DFT-HSE06 predicts that cubic MoPd [Pm3̄m, No. 221] has a calculated E_gap of 0.00 eV.